Calculated properties

the transition state of the gas-phase silylation Ir(acac)(cod) + SiH2Cl2 → Ir(SiHCl2)(cod) + Hacac (singlet path, step 2 of 2; Hacac: acetylacetone (enol), acac: acetylacetonate, cod: 1,5-cyclooctadiene) was studied in ωB97X-D3(BJ), where its imaginary-mode wavenumber (magnitude) equals 86 cm-1, its Ir–H distance for the extra bond between the two reactants equals 1.57 Å, its Mayer bond order of the extra iridium–hydrogen bond connecting the two reactant fragments equals 0.79 and its Hirshfeld fragment charge (first reactant) equals 0.15 e.
the transition state for the gas-phase protolysis reaction GeHF3 + HF → GeF4 + H2 (reaction path with spin multiplicity 1) was studied in ωB97X-D3(BJ), where its imaginary-mode wavenumber (magnitude) equals 1228 cm-1, its Ge–H distance for the extra bond between the two reactants equals 1.86 Å, its Mayer bond order of the extra germanium–hydrogen bond connecting the two reactant fragments equals 0.19 and its Hirshfeld fragment charge (first reactant) equals 0.04 e.
Within ωB97X-D3(BJ), the transition state of the gas-phase oxygen transfer Rh(acac)(cod) + N2O → RhO(acac)(cod) + N2 (triplet path; acac: acetylacetonate, cod: 1,5-cyclooctadiene) is found to have an imaginary-mode wavenumber (magnitude) of 581 cm-1, a Hirshfeld fragment charge (first reactant) of 0.41 e and an integrated spin density on the atoms of reactant 1 of 0.79.
the transition state of the gas-phase ligand exchange IrCl3 + SiH3N(CH3)2 → Ir(N(CH3)2)Cl2 + SiH3Cl (reaction in the triplet state) was studied in ωB97X-D3(BJ), where its imaginary-mode wavenumber (magnitude) equals 166 cm-1, its Hirshfeld fragment charge (first reactant) equals -0.11 e and its integrated spin density on the atoms of reactant 1 equals 1.78.
Within ωB97X-D3(BJ), the transition state of the gas-phase protolysis TaH3Cp2 + HCOOH → TaH2(HCOO)Cp2 + H2 (singlet path) is found to have an imaginary-mode wavenumber (magnitude) of 598 cm-1, a Ta–H distance for the extra bond between the two reactants of 2.25 Å, a Mayer bond order of the extra tantalum–hydrogen bond connecting the two reactant fragments of 0.20 and a Hirshfeld fragment charge (first reactant) of 0.31 e.
Within B3LYP-D4/C-PCM, the first transition state for Sc–N bond cleavage in Sc(OH)2(H2O)-NHSc(OH)2(H2O) (ScN cluster model) by H3PO4 in water (3 further explicit waters, etchant at 1 mol/L, a path on which the metal first binds the new group; at this point: Sc-O forms) is found to have an abs(ν_imag) of 88 cm-1.
Within B3LYP-D4/C-PCM, the first transition state in the aqueous cleavage of the Sn-O bond of Sn(CH3)(OH)2-OSn(OH)2CH3 (a cluster model of a tin-oxo resist) by HF (3 further explicit waters, etchant at 1 mol/L, a path on which the metal first binds the new group; at this point: Sn-F forms) is found to have an abs(ν_imag) of 81 cm-1 and a length of the forming Sn–F bond of 2.704 Å.
Within ωB97X-D3(BJ), the transition state for the gas-phase protolysis reaction PtHF5 + H2 → PtH2F4 + HF (step 2 of 2 along the triplet reaction coordinate) is found to have an imaginary-mode wavenumber (magnitude) of 218 cm-1, a Hirshfeld fragment charge (first reactant) of -0.24 e and an integrated spin density on the atoms of reactant 1 of 1.15.